Formula & Symmetry & System & Method & Remark & Result \\
\hline
180° wall with an (010) wall plane in the polar o-phase (Pca2_1) of ZrO$_2$ & - & with the tetragonal pattern reversed and the polar layers in register, which is locally Pbca, strained across the polar axis by +1.5% along a and 0% along b & LDA on r²SCAN+rVV10 geometries & not checked against measurements & wall energy -20.5 mJ/m²; barrier for the whole wall to move one step (with oxygen staying in its cation tetrahedron) 538.5 mJ/m² \\
amorphous In-Ga-Zn oxide (In:Ga:Zn = 4:1:1) & - & H atom (neighbours Ga at 1.78 Å (which has 4 O), In at 1.84 Å (5 O); nearest O at 2.47 and 2.48 Å) at an O vacancy holding one H (charge -1; as H on metal; the missing O was bonded to 1 In and 2 Ga; nearest metals Zn at 1.7 Å, In at 1.8 Å, In at 2.3 Å, In at 2.4 Å and Ga at 3.5 Å) & LAK on r²SCAN geometries & such values missed their lab check, which had only other elements; a learned potential made the glass; metals trap two of the electrons, and in HSE06 such forms are almost never as stable as charge +1 & quadrupole coupling C_Q of ²H 0.073 MHz; field-gradient asymmetry η 0.15 \\
amorphous Ga-Zn oxide (Ga:Zn = 5:1) & - & O atom (bonded to 3 Ga; 3.13 Å from the defect) at an O vacancy holding one H (charge +1; as H on metal; the missing O was bonded to 3 Ga; nearest metals Ga at 1.7 Å, Ga at 1.8 Å, Ga at 2.2 Å, Ga at 3.5 Å and Ga at 3.5 Å) & LAK on r²SCAN geometries & such values missed their lab check; a learned potential made the glass & quadrupole coupling C_Q of ¹⁷O 5.35 MHz \\
first transition state in the aqueous oxidation of the Ge-Si bond of Ge(SiH3)(OH)2-SiH3 (a cluster model of SiGe) by ClO⁻ & - & 3 further explicit waters, etchant at 1 mol/L, multistep oxidation; at this point: Si-O forms & B3LYP-D4/C-PCM & - & Ge-Si distance (bond to the leaving group) 2.399 Å; magnitude of the imaginary frequency 45 cm-1 \\
Si(100)-(2×1):Cl with one Cl per dimer atom & - & reaction SnCl4 → SnCl3* + Cl* (opening one of the surface's Si-Si bonds), lateral cell area: 1.18 nm² & r²SCAN+rVV10 & not checked against measurements & reaction energy (from the separated reactants to the adsorbed products) 1.30 eV \\
oxygen vacancy in amorphous mixed In–Ga oxide, metal ratio In:Ga = 1:1 & - & averaged over sites & DD-PBE0 & a learned potential made the glass; may be too deep; leaves out levels buried in the valence band, so may be too shallow; some of its traps are shallow in r2SCAN, and may ionise in a larger cell & filled Kohn-Sham defect level relative to the conduction band minimum (charge 0) -2.27 eV \\
B substituting for Si at the coincidence interface of C54 TiSi2(001) with Si-terminated 3C-SiC(111) & - & one solute atom per 0.59 nm², matched at 3:7 surface cells, rotated by 10.7°, SiC strained by 1.6% and 1%, with a the shortest axis and c the longest & RPBE & not checked against measurements; an idealized interface, with no sites tried inside the SiC & segregation energy from a substitutional site in bulk TiSi2 (negative if bound) (most stable site) -0.93 eV \\
ZnO & - & vacancy-In pair (V$_\text{Zn}$–In$_\text{Zn}$), charge 0, spin 1/2, about C1 symmetry, nucleus: Zn with 4 O at 1.94 to 2.00 Å, 2.0 Å from the atom with the most spin & HSE06 & - & quadrupole coupling eQVzz/h of ⁶⁷Zn 16.6 MHz; field-gradient asymmetry η 0.41; net spin on the atom (in its Voronoi cell) 0.005 electrons; net s spin on the atom (in its PAW sphere) -0.005 electrons; net p spin on the atom (in its PAW sphere) -0.006 electrons; net d spin on the atom (in its PAW sphere) 0.016 electrons \\
the aqueous conversion of [Ga(NH3)3(OH)(H2O)2]²⁺ (octahedral, singlet) to [Ga(NH3)3(OH)]²⁺ (tetrahedral, singlet) & - & balanced by liquid water & ωB97M-V/SMD//B3LYP-D4 with no outer waters & not checked against measurements & standard Gibbs energy change at 25 °C -2.4 kJ/mol \\
the gas-phase dissociative electron attachment e⁻ + HfCl3(OtBu) → HfCl3 + OtBu⁻ & - & - & PBE0-D3(BJ)//ωB97X-D3(BJ) & not checked against measurements & thermochemical threshold energy at 0 K 3.71 eV \\
amorphous SiO$_2$ with one OH group per six Si atoms (Si$_{36}$O$_{75}$H$_6$ model) & - & reaction Si-OH + H2O → Si-OH + H2O of one molecule with one Si-OH bond, at one 1.61 Å bond picked for a low transition state, with the attacked Si bonded to 4 O, and the leaving O to 1 H and 1 Si at an angle of 120° to the bond, in the product & r²SCAN+rVV10 & the glass is a bond-switching model & distance from the attacked Si to the molecule's O 1.61 Å \\
4H-SiC & - & vacancy-Ti pair (V$_\text{C}$–Ti$_\text{Si}$), 4H polytype, charge +1, spin 1/2, on the hexagonal site of C and the quasi-cubic site of Si, about Cs symmetry, nucleus: Si with 4 C at 1.89 to 1.91 Å, 3.37 Å from the atom with the most spin & HSE06 & - & net spin on the atom (in its Voronoi cell) 0.004 electrons; net s spin on the atom (in its PAW sphere) 0.002 electrons; net p spin on the atom (in its PAW sphere) 0.002 electrons \\
C interstitial at the asymmetric Σ27 (1 $\bar{4}$ 1)/($\bar{1}$1 $\bar{4}$ 5) grain boundary in bcc W (θ = 35.4°) & - & rank 1 among 77 sites, lowest MLIP energy first, solute density 0.78 nm⁻² & RPBE & not checked against measurements; the solute changed the boundary's structure & segregation energy from its most stable site in bulk W (negative if bound) -3.04 eV \\
an isolated pair of neutral Be and Ni atoms & - & lowest electronic state found, spin-unrestricted & scalar-relativistic CCSD(T) & unlike r2SCAN's & net number of unpaired spins (0.5 Å apart) 0.00; net number of unpaired spins (0.6 Å apart) 0.00 \\
single Au atom on freestanding graphene containing a C monovacancy at 4% biaxial tension & - & - & RPBE on r²SCAN+rVV10 geometries & the same calculation in r2SCAN+rVV10 missed its lab check & binding energy (at its deepest site, against the free atom, positive if bound) 2.64 eV; energy relative to the free atom (at the transition state for passing through) -1.11 eV; energy relative to an adatom on the pristine sheet (at its deepest site) -2.80 eV; energy relative to an adatom on the pristine sheet (at the transition state for passing through) -1.27 eV \\
PtAl$_2$ & Fm$\bar{3}$m, cubic & diffusion of interstitial N & r²SCAN+rVV10 + harmonic transition-state theory on rescaled r²SCAN geometries and vibrations & not checked against measurements; a lower, broken-up form of the interstitial isn't counted & log10 of the diffusivity in m²/s (100 °C) -13.7; log10 of the diffusivity in m²/s (400 °C) -10.4; log10 of the diffusivity in m²/s (800 °C) -8.9; activation energy of diffusion (Arrhenius slope at 400 °C) 0.55 eV; log10 of the diffusion prefactor D0 in m²/s (400 °C) -6.3 \\
reaction HCOOH* + Br* → HCOO* + HBr* on the Mo(321) surface & - & - & rev-vdW-DF2 & not checked against measurements & reaction energy (each species adsorbed separately) 1.32 eV \\
the reaction CHCO* → CH* + CO* on Ir(211) & - & - & rev-vdW-DF2 & this method missed its lab check & activation barrier from the adsorbed reactant 0.49 eV \\
aluminum-doped tetragonal Hf$_{0.5}$Zr$_{0.5}$O$_2$ (space group P42/nmc) with Al on 6.25% of its cation sites and compensating vacancies on 1.56% of its O sites & - & epitaxially strained to the (001) plane of the polar phase at 0% biaxial strain, in its own lowest-energy orientation, single Hf$_{15}$Zr$_{15}$Al$_2$O$_{63}$ SQS & r2SCAN & not checked against measurements; the tetragonal cell is distorted, and is tetragonal only on average & shortest edge of the pseudocubic cell 5.030 Å; middle edge of the pseudocubic cell 5.089 Å; longest edge of the pseudocubic cell 5.261 Å \\
gas-phase dissociation ZnCl(acac)⁺ → Zn(acac) + Cl⁺ & - & acac: acetylacetonato & ωB97M-V//ωB97X-D3(BJ) & not checked against measurements & dissociation energy at 0 K 8.86 eV \\
gaseous WF5(OEt)⁻ & - & doublet, anion of: ethoxopentafluorotungsten & ωB97X-D3(BJ) & - & zero-point energy 2.206 eV \\
amorphous In-Ga-Zn oxide (In:Ga:Zn = 4:2:3) & - & O atom (bonded to 1 Ga and 3 Zn; 3.46 Å from the defect) at an O vacancy (charge +2; the missing O was bonded to 1 In, 1 Ga and 1 Zn; nearest metals Zn at 2.0 Å, Ga at 2.5 Å, In at 2.5 Å, Zn at 3.2 Å and Ga at 3.6 Å) & r2SCAN & such values missed their lab check; a learned potential made the glass; the sign means little, as η is near 1 & quadrupole coupling C_Q of ¹⁷O 3.12 MHz; field-gradient asymmetry η 0.97 \\
SiH$_2$F$_2$(ads) → SiHF$_2$(ads) + H(ads) on CoSi(100) with mixed Co/Si termination & - & - & optB88-vdW//rev-vdW-DF2 & not checked against measurements & reaction energy (each species adsorbed separately) -0.07 eV \\
gaseous WOF4⁻ & - & doublet, anion of: tetrafluorooxotungsten & ωB97X-D3(BJ) & - & Hirshfeld charge on the W atom 0.65 e; Hirshfeld charge on the O atom -0.39 e; Hirshfeld charge on each F atom -0.31 e; Hirshfeld spin population on the W atom 0.83; Hirshfeld spin population on the O atom -0.02; Hirshfeld spin population on each F atom 0.05 \\